First-principles data

Task: estimate the r2SCAN meta-GGA result for AlSb (space group #186).
Answer: E_form -0.3 eV per atom
When AlSb (cubic, F-43m) is measured, the formation enthalpy is -50.2 kJ/mol, or -0.26 eV/atom (298 K).

Q: What does HSEsol give for zinc-blende AlAs (space group F-43m)?
A: The E_form is -0.6 eV per atom.
In experiments on it, the formation enthalpy is -116.3 kJ/mol (zincblende, 300 K).

Q: What does r2SCAN+U give for NiPtRh2O6 (space group R3)?
A: The E_form is -0.9 eV per atom.

Q: What does r2SCAN meta-GGA give for K2Na4AlO3 (space group #2)?
A: The E_form is -1.4 eV per atom.